DFT results

clean ruthenium (0001) versus OH-terminated amorphous SiO$_{2}$ (4.1 OH/nm²), initial uptake of dicarbonyl(cyclopentadienyl)(ethyl)ruthenium after the inhibitor (dimethylamino)trimethylsilane (100 Pa; a layer with a one-molecule gap in each cell wherever it stays), precursor pressure at the surface 10 Pa / transition-state theory on r²SCAN+rVV10 (no better than guessing on published processes) (remark: this method missed its lab check on sticking probabilities; first steps on ideal surfaces, not a film's selectivity; one patch of a glass that a learned potential made; the slab has a lower form; this approach missed its lab check on selectivity; uptake on Ru(0001) may be too high; uptake on SiO2 may be too high) / base-10 logarithm of the uptake rate on Ru(0001) relative to SiO$_{2}$ at 150 °C 19.6 / base-10 logarithm of the uptake rate on Ru(0001) relative to SiO$_{2}$ at 250 °C 16.3